[HSE06] TlLu2AgSe4 (space group R-3m): calculated least direct gap = 2.75 eV
[HSE06] Rb2Ba2BiI3 (space group R-3m): calculated band gap = 1.76 eV
[r2SCAN] Y2Cu2In (space group P4/mbm, tetragonal): energy of formation = -0.43 eV per atom
[r2SCAN+U] Mn2VF6 (space group P42/m, tetragonal): largest atomic moment = 4.26 μB, magnetisation = 0.00 T, lead of parallel spins over the best other order = -6 meV per magnetic atom
[r2SCAN+rVV10] ReOCl4 (space group I4, tetragonal): largest atomic moment = 0.29 μB, magnetisation = 0.00 T, lead of parallel spins over the best other order = -1 meV per magnetic atom
[r2SCAN] ScRh2Cu5Zn2 (space group P4/mmm, tetragonal): calculated band gap = 0.00 eV
[PBEsol] CaHg2CdF6 (space group P4/nmm, tetragonal): density = 7.26 g/cm³
[r2SCAN] MnFe6ZnC (space group I-4m2, tetragonal): energy of formation = 0.09 eV per atom
[r2SCAN+U] Li2Fe3Te2O12 (space group R-3, rhombohedral): volume = 10.0 Å³ per atom
[r2SCAN+rVV10] CaMgSiO4·H2O (space group Cc, monoclinic): energy of formation = -2.60 eV per atom
[r2SCAN] CsIr(PO4)2 (space group C2/m): largest atomic moment = 0.71 μB, magnetisation = 0.00 T, lead of parallel spins over the best other order = -75 meV per magnetic atom
[PBE] Cs4SrV2O8 (space group R-3m, rhombohedral): volume = 24.7 Å³ per atom